the second transition structure along the aqueous reaction pathway for F⁻-mediated Sn–O scission in SnO2 modeled as a Sn(OH)3-OSn(OH)3 cluster (2 further explicit waters, etchant at 1 mol/L, a path on which the metal first binds the new group; at this point: Sn-O breaks) was studied in B3LYP-D4/C-PCM, where its d(Sn–O) for the bond to the leaving group equals 3.277 angstrom and its magnitude of the imaginary wavenumber equals 62 1/cm.
Within ωB97X-D3(BJ), gaseous Sn(OH)(Me-amd) (name: (N,N'-dimethylacetamidinato)(hydroxo)tin) is found to have a distance between Sn and O of 1.992 angstrom, a distance from the tin centre to a ligand nitrogen atom of 2.242 angstrom, an angle N-Sn-N of 59 ° and a θ(N–Sn–O) of 96 °.
the second intermediate in the aqueous cleavage of the Sn-O bond of Sn(CH3)(OH)2-OSn(OH)2CH3 (a cluster model of a tin-oxo resist) by HF2⁻ with NH4⁺ (3 further explicit waters, etchant at 1 mol/L, its parts already together, a path on which the metal first binds the new group; at this point: with the bond whole and a new group other than water on the metal) was studied in B3LYP-D4/C-PCM, where its d(Sn–O) for the bond to the leaving group equals 2.088 angstrom.
the third transition state in the aqueous cleavage of the Sn-O bond of Sn(OH)3-OSi(OH)3 (a cluster model of a silicate of Sn) by HF with H3O⁺ (3 further explicit waters, etchant at 1 mol/L, its parts already together, a path on which the metal first binds the new group; at this point: Sn-O breaks) was studied in B3LYP-D4/C-PCM, where its d(Sn–O) for the bond to the leaving group equals 3.248 angstrom and its magnitude of the imaginary wavenumber equals 59 1/cm.
the first transition state in the aqueous cleavage of the Sn-O bond of Sn(OH)3-OSn(OH)3 (a cluster model of SnO2) by NH2OH (by its O) (3 further explicit waters, etchant at 1 mol/L, a path on which the metal first binds the new group; at this point: Sn-O forms) was studied in B3LYP-D4/C-PCM, where its d(Sn–O) for the bond to the leaving group equals 2.136 angstrom, its magnitude of the imaginary wavenumber equals 64 1/cm, its Sn···O distance for the bond being formed equals 3.262 angstrom and its angle between the forming bond and the leaving-group bond equals 80 °.
intermediate IM2 in the Sn-O bond-breaking reaction of HF2⁻(aq) with the SnO2 model cluster Sn(OH)3-OSn(OH)3 (3 further explicit waters, etchant at 1 mol/L, a path on which the metal first binds the new group; at this point: with the bond whole and a new group other than water on the metal) was studied in B3LYP-D4/C-PCM, where its d(Sn–O) for the bond to the leaving group equals 2.097 angstrom.
the first intermediate in the aqueous cleavage of the Sn-O bond of Sn(OH)3-OGa(OH)2(H2O) (a cluster model of an oxide of In, Ga, Zn or Sn, such as IGZO or ITO) by oxalic acid (3 further explicit waters, etchant at 1 mol/L, a path on which the metal first binds the new group; at this point: with the bond whole and a new group other than water on the metal) was studied in B3LYP-D4/C-PCM, where its d(Sn–O) for the bond to the leaving group equals 2.115 angstrom.
Within B3LYP-D4/C-PCM, the third transition state in the aqueous cleavage of the Sn-O bond of Sn(OH)3-OSi(OH)3 (a cluster model of a silicate of Sn) by HF2⁻ (3 further explicit waters, etchant at 1 mol/L, a path on which the metal first binds the new group; at this point: 2 H transfers) is found to have a d(Sn–O) for the bond to the leaving group of 2.173 angstrom and a magnitude of the imaginary wavenumber of 635 1/cm.
the first transition state in the aqueous cleavage of the Sn-O bond of Sn(OH)3-OSn(OH)3 (a cluster model of SnO2) by H2O2 (keeping its O-O bond) (3 further explicit waters, etchant at 1 mol/L, a path on which the metal first binds the new group; at this point: Sn-O forms) was studied in B3LYP-D4/C-PCM, where its d(Sn–O) for the bond to the leaving group equals 2.116 angstrom, its magnitude of the imaginary wavenumber equals 76 1/cm, its Sn···O distance for the bond being formed equals 3.379 angstrom and its angle between the forming bond and the leaving-group bond equals 84 °.
Within B3LYP-D4/C-PCM, the transition state in the aqueous cleavage of the Sn-O bond of Sn(OH)3-OGa(OH)2(H2O) (a cluster model of an oxide of In, Ga, Zn or Sn, such as IGZO or ITO) by OH⁻ (3 further explicit waters, etchant at 1 mol/L, hydrolysis; at this point: Sn-O breaks) is found to have a d(Sn–O) for the bond to the leaving group of 3.078 angstrom and a magnitude of the imaginary wavenumber of 79 1/cm.
the third transition state in the aqueous cleavage of the Sn-O bond of Sn(OH)3-OZn(OH)(H2O)2 (a cluster model of an oxide of In, Ga, Zn or Sn, such as IGZO or ITO) by H2O2 (keeping its O-O bond) (3 further explicit waters, etchant at 1 mol/L, a path on which the metal first binds the new group; at this point: Sn-O breaks) was studied in B3LYP-D4/C-PCM, where its d(Sn–O) for the bond to the leaving group equals 3.389 angstrom and its magnitude of the imaginary wavenumber equals 90 1/cm.
the third transition state in the aqueous cleavage of the Sn-O bond of Sn(OH)3-OSn(OH)3 (a cluster model of SnO2) by two HF (3 further explicit waters, etchant at 1 mol/L, its parts already together, a path on which the metal first binds the new group; at this point: Sn-O breaks) was studied in B3LYP-D4/C-PCM, where its d(Sn–O) for the bond to the leaving group equals 3.162 angstrom and its magnitude of the imaginary wavenumber equals 78 1/cm.
Within B3LYP-D4/C-PCM, the first intermediate in the aqueous cleavage of the Sn-O bond of Sn(OH)3-OSn(OH)3 (a cluster model of SnO2) by oxalic acid (3 further explicit waters, etchant at 1 mol/L, a path on which the metal first binds the new group; at this point: with the bond whole and a new group other than water on the metal) is found to have a d(Sn–O) for the bond to the leaving group of 2.016 angstrom.
the intermediate in the aqueous cleavage of the Sn-O bond of Sn(OH)3-OSn(OH)2CH3 (a cluster model of a tin-oxo resist) by HCl (3 further explicit waters, etchant at 1 mol/L, its parts already together, a path on which the metal first binds the new group; at this point: with the bond whole and a new group other than water on the metal) was studied in B3LYP-D4/C-PCM, where its d(Sn–O) for the bond to the leaving group equals 2.221 angstrom, its new Sn–Cl bond length equals 2.456 angstrom and its ∠(new ligand–central atom–leaving group) equals 89 °.
the second transition state in the aqueous cleavage of the Sn-O bond of Sn(OH)3-OIn(OH)2(H2O) (a cluster model of an oxide of In, Ga, Zn or Sn, such as IGZO or ITO) by H2O2 (keeping its O-O bond) (3 further explicit waters, etchant at 1 mol/L, a path on which the metal first binds the new group; at this point: H transfer) was studied in B3LYP-D4/C-PCM, where its d(Sn–O) for the bond to the leaving group equals 2.145 angstrom and its magnitude of the imaginary wavenumber equals 413 1/cm.
Within B3LYP-D4/C-PCM, aqueous Sn(OH)3-OSn(OH)2CH3 (before any attack on the bond shown by the dash) is found to have a d(Sn–O) for the bond to the leaving group of 1.967 angstrom.